Compound & Space group & Functional & Remark & Lowest optical-branch frequency at the BZ center (negative for an imaginary mode) [cm⁻¹] \\
\hline
Zn4STe3 & P3m1 & Stillinger-Weber (force field) & - & 45.07 \\
MgIn2SiSn2 & Ibam & PET-OMat-S (machine-learned potential) & doubtful: it relaxed to a cell whose proportions differ from the given one's by over 8% & -32.23 \\